Si-Si bond cleavage in SiH$_{2}$(OH)-SiF$_{3}$ (a cluster model of silicon) by OH⁻ in aqueous solution, associative pathway, 3 additional explicit waters, etchant concentration 1 mol/L; DLPNO-CCSD(T)/CBS//B3LYP-D4 plus ωB97M-V/SMD solvation (remark: this method missed its lab check; the change with temperature is unreliable); log10 of the pseudo-first-order Eyring rate constant per bond in s⁻¹ at 80 °C and 1 mol/L etchant 4.4
Si–Cl bond-breaking reaction in the aqueous acid hydrolysis of SiCl(OH)$_{2}$-Cl by H$_{3}$O⁺, associative pathway, 3 additional explicit waters, etchant concentration 1 mol/L; r2SCAN-D4/SMD//B3LYP-D4 (remark: this method missed its lab check; the change with temperature is unreliable; probably too high, as the hydronium must stay beside the bond); log10 of the pseudo-first-order Eyring rate constant per bond in s⁻¹ at 80 °C and 1 mol/L etchant 1.1; log10 of the pseudo-first-order Eyring rate constant per bond in s⁻¹ at 160 °C and 1 mol/L etchant 1.5
aqueous Si–Ge oxidation reaction between H$_{2}$O$_{2}$ and the SiH$_{2}$(OH)–GeH$_{3}$ molecular cluster model of SiGe, explicit solvation by 3 extra waters, 1 molar etchant, oxidation in more than one elementary step; ωB97M-V/C-PCM//B3LYP-D4 (remark: this method missed its lab check; the change with temperature is unreliable; ωB97M-V's barriers for Ge and SiGe are far above those from measured etch rates); log10 of the pseudo-first-order Eyring rate constant per bond in s⁻¹ at 80 °C and 1 mol/L etchant -1.8
H$_{2}$PO$_{4}$⁻-mediated Si–O bond scission in the SiO$_{2}$ model cluster Si(OH)$_{2}$F-OSiH$_{3}$ in water, associative pathway, 3 additional explicit waters, etchant concentration 1 mol/L; LC-ωPBE-D3(BJ)/SMD//B3LYP-D4 (remark: this method missed its lab check; the change with temperature is unreliable); log10 of the pseudo-first-order Eyring rate constant per bond in s⁻¹ at 80 °C and 1 mol/L etchant 4.4; log10 of the pseudo-first-order Eyring rate constant per bond in s⁻¹ at 160 °C and 1 mol/L etchant 4.1
acid hydrolysis of the Ga–O bond in the Ga$_{2}$O$_{3}$ cluster model Ga(OH)F(H$_{2}$O)-OGa(OH)$_{2}$(H$_{2}$O) by aqueous H$_{3}$O⁺, 3 more waters included explicitly, 1 mol dm⁻³ etchant, proceeds by hydrolysis; r2SCAN-D4/SMD//B3LYP-D4 (remark: this method missed its lab check; the change with temperature is unreliable; the metal has fewer neighbors than in many solids, so may react far more easily than its film; the metal may hold too few waters; ωB97M-V's barriers on metals are below measured ones; forms with a further bridge, which can be much lower, were left out); log10 of the pseudo-first-order Eyring rate constant per bond in s⁻¹ at 80 °C and 1 mol/L etchant 7.1; log10 of the pseudo-first-order Eyring rate constant per bond in s⁻¹ at 160 °C and 1 mol/L etchant 7.0
Si–Si bond breaking by HF attack on Si(OH)F$_{2}$-SiH$_{3}$ in water (cluster model for Si), associative pathway, 3 additional explicit waters, etchant concentration 1 mol/L; PBE0-D3(BJ)/SMD//B3LYP-D4 (remark: this method missed its lab check; the change with temperature is unreliable); log10 of the pseudo-first-order Eyring rate constant per bond in s⁻¹ at 80 °C and 1 mol/L etchant -3.0
HF$_{2}$⁻-mediated Si–N bond scission in the SiCN model cluster Si(NH$_{2}$)$_{3}$-NHSi(CH$_{3}$)$_{3}$ in water, associative pathway, 3 additional explicit waters, etchant concentration 1 mol/L; PBE0-D3(BJ)/SMD//B3LYP-D4 (remark: this method missed its lab check; the change with temperature is unreliable; probably overstates the barrier, as another protonated group would leave first; ωB97M-V's Si-N barriers are far below those from measured etch rates); log10 of the pseudo-first-order Eyring rate constant per bond in s⁻¹ at 80 °C and 1 mol/L etchant 6.2
aqueous reaction [BF$_{3}$-OH]⁻ + HF (B-O bond cleavage), 3 more waters included explicitly, 1 mol dm⁻³ etchant, proceeds directly with no adduct; r2SCAN-D4/SMD//B3LYP-D4 (remark: this method missed its lab check; the change with temperature is unreliable); log10 of the pseudo-first-order Eyring rate constant per bond in s⁻¹ at 80 °C and 1 mol/L etchant -3.4
Si–Si backbond rupture by OH⁻ in an aqueous medium at a Si(100) site modeled as SiH(OH)-Si on an edge of a Si10 cage with H termination, associative pathway, 3 additional explicit waters, etchant concentration 1 mol/L; LC-ωPBE-D3(BJ)/SMD//B3LYP-D4 (remark: this method missed its lab check; the change with temperature is unreliable); log10 of the pseudo-first-order Eyring rate constant per bond in s⁻¹ at 80 °C and 1 mol/L etchant 3.7
hydrolysis in aqueous acid (H$_{3}$O⁺) of the silicon–nitrogen bond of SiH$_{2}$(NH$_{2}$)-NHSiH$_{3}$ (a cluster representing hydrogen-rich nitride or polysilazane), associative pathway, 3 additional explicit waters, etchant concentration 1 mol/L; r2SCAN-D4/SMD//B3LYP-D4 (remark: this method missed its lab check; the change with temperature is unreliable; probably overstates the barrier, as another protonated group would leave first; rough, as its top isn't a saddle; ωB97M-V's Si-N barriers are far below those from measured etch rates); log10 of the pseudo-first-order Eyring rate constant per bond in s⁻¹ at 80 °C and 1 mol/L etchant 9.2; log10 of the pseudo-first-order Eyring rate constant per bond in s⁻¹ at 160 °C and 1 mol/L etchant 9.9
the aqueous cleavage of the Si-N bond of Si(NH2)F2-N(SiH3)2 (a cluster model of silicon nitride) by acid hydrolysis with H3O⁺, 3 further explicit waters, etchant at 1 mol/L, associative path; PBE0-D3(BJ)/SMD//B3LYP-D4 (remark: this method missed its lab check; the change with temperature is unreliable; ωB97M-V's Si-N barriers are far below those from measured etch rates); log10 of the pseudo-first-order Eyring rate constant per bond in s⁻¹ at 80 °C and 1 mol/L etchant 5.7; log10 of the pseudo-first-order Eyring rate constant per bond in s⁻¹ at 160 °C and 1 mol/L etchant 5.3
aqueous cleavage of the Ga-O bond of Ga(OH)2(H2O)-OZn(OH)(H2O)2 (a cluster model of an oxide of In, Ga, Zn or Sn, such as IGZO or ITO) by HF with H3O⁺, 3 additional explicit water molecules, 1 M preassociated etchant, incoming ligand binds to the metal first; ωB97M-V/C-PCM//B3LYP-D4 (remark: this method missed its lab check; the change with temperature is unreliable; the metal has fewer neighbors than in many solids, so may react far more easily than its film; the metal may hold too few waters; ωB97M-V's barriers on metals are below measured ones; forms with a further bridge, which can be much lower, were left out); log10(k$_{Eyring}$/s⁻¹) per bond at 80 °C with 1 mol/L pre-associated etchant 2.3